Simulation summary

Task: estimate the r2SCAN on r2SCAN+rVV10 geometries result for a surface N atom (bonded to 3 Si, and to Hf of the adsorbate; 1.5 Å below the adsorbate-free surface's top heavy atom) beside intact adsorbed HfBr4 on a-Si$_3$N$_4$ with 4.3 NH$_2$/nm² and 4.3 NH/nm² (at a coverage of 0.86/nm²) (remark: one small patch, and a learned potential made the glass; the surface is metastable, as it has a lower form; at best metastable, as a reacted form is lower).
Answer: Bader charge of N (ground state) -2.23 e and Bader charge of N (with the core hole, counting its charge) -1.72 e